| crystal | space group | case | functional | remark | result |
|---|---|---|---|---|---|
| LaPd<sub>2</sub>As<sub>2</sub> | #69 | - | LAK | - | density of states within about 0.4 eV of the Fermi level 0.306 states/eV per atom |
| Li<sub>2</sub>AgSn | #216 | substitutional Au on the Ag site, 1 in 8 | rVV10 | - | density of states within about 0.4 eV of the Fermi level 0.257 states/eV per atom |
| Nb<sub>3</sub>VS<sub>4</sub>Se<sub>4</sub> | - | two-dimensional (2D) nanosheet | DFT (PBE) | - | density of states within about 0.4 eV of the Fermi level 0.549 states/eV per atom; spin polarisation near the Fermi level 14.90 %; largest spin moment on one atom 1.303 μB |
| ordered WGe<sub>0.5</sub>Si<sub>1.5</sub> | #39 | substitutional Al on the Si site (next to 5 Si and 5 W), 16.7% Al | WC | - | density of states within about 0.4 eV of the Fermi level 0.238 states/eV per atom |
| TaWSe<sub>4</sub> | #12 | - | DFT-LDA | doubtful | density of states within about 0.4 eV of the Fermi level 0.453 states/eV per atom |
| NbW<sub>4</sub> | #139 | neutral W vacancy (next to 8 W), 25-atom cell | r2SCAN meta-GGA | - | density of states within about 0.4 eV of the Fermi level 0.538 states/eV per atom |
| Ga<sub>2</sub>NAs | #156 | - | DFT (PBE) | - | density of states within about 0.4 eV of the Fermi level 0.136 states/eV per atom |
| WSiC<sub>2</sub> | #156 | substitutional P on the C site (next to 3 Si and 1 W), 6.25% P | r2SCAN+rVV10 | - | density of states within about 0.4 eV of the Fermi level 0.293 states/eV per atom |
| PtPd<sub>2</sub>NiSi<sub>4</sub> | #6 | neutral Pd-on-Pt antisite defect (site 2 of 2), 32-atom cell | vdW-DF2 | - | density of states within about 0.4 eV of the Fermi level 0.278 states/eV per atom |
| BaGaSn<sub>4</sub> | #156 | - | DFT (PBEsol) | doubtful | density of states within about 0.4 eV of the Fermi level 0.464 states/eV per atom; energy of mixing from BaSn5 and BaGa5 in the P6/mmm structure 22.86 meV/atom |
| Th<sub>5</sub>Bi<sub>3</sub> | #193 | - | r2SCAN+SOC | - | density of states within about 0.4 eV of the Fermi level 1.052 states/eV per atom |
| NbS2 | - | neutral S vacancy in a sheet, 36-atom cell | WC | doubtful | density of states within about 0.4 eV of the Fermi level 0.549 states/eV per atom |
| A15 Cr<sub>3</sub>Si | - | - | DFT (PBE) | - | density of states within about 0.4 eV of the Fermi level 0.701 states/eV per atom |
| Ge5C3 | Cm | As substituting for C (site 2 of 3), 11.1% As | DFT (PBE) | - | density of states within about 0.4 eV of the Fermi level 0.180 states/eV per atom |
| TaWO<sub>4</sub> | #65 | - | revTPSS | doubtful: the cell's symmetry or starting geometry may have kept it from a lower structure | density of states within about 0.4 eV of the Fermi level 0.408 states/eV per atom |
| fcc Ni | - | substitutional Fe, 1 in 27 | DFT (PBE) | - | density of states within about 0.4 eV of the Fermi level 1.415 states/eV per atom; spin polarisation near the Fermi level -66.98 %; net spin moment of the cell 19.41 μB; largest spin moment on one atom 2.824 μB |
| YPdAl | #157 | - | DFT (PBE) | - | density of states within about 0.4 eV of the Fermi level 0.673 states/eV per atom |
| Pt2Si3C3Sn2 | P3m1 | neutral C vacancy (next to 3 Si), 40-atom cell | r2SCAN+SOC | - | density of states within about 0.4 eV of the Fermi level 0.280 states/eV per atom |
| Si2CGe | P63mc | - | revTPSS | - | density of states within about 0.4 eV of the Fermi level 0.195 states/eV per atom |
| NbW3B4 | Amm2 | N substituting for B (site 3 of 3), 1 in 12 | vdW-DF-cx | - | density of states within about 0.4 eV of the Fermi level 0.369 states/eV per atom |
| Ag<sub>2</sub>Ti<sub>2</sub>SiGe | #31 | neutral Ti-on-Ag antisite defect (next to 2 Ag, 3 Ge, 1 Si and 6 Ti), 24-atom cell | r2SCAN meta-GGA | - | density of states within about 0.4 eV of the Fermi level 0.666 states/eV per atom |
| HfNbSnS<sub>6</sub> | #156 | substitutional Zr on the Hf site, 1 in 4 | DFT-LDA | - | density of states within about 0.4 eV of the Fermi level 0.262 states/eV per atom |
| ordered Zr<sub>0.25</sub>Ti<sub>0.75</sub>Si | #6 | neutral Zr-on-Ti antisite defect (site 2 of 3), 32-atom cell | DFT (PBE) | doubtful: the average over energy may be far from the value at the Fermi level itself, and can even change the other way | density of states within about 0.4 eV of the Fermi level 0.396 states/eV per atom |
| Ba<sub>5</sub>Al<sub>5</sub>Pb | #187 | - | PBE+D3(BJ) | - | density of states within about 0.4 eV of the Fermi level 0.454 states/eV per atom |